{"compound": "Cs₄PdP₂Se₈", "space_group": "P2₁/c", "method": "HSE06", "computed band gap [eV]": 2.32}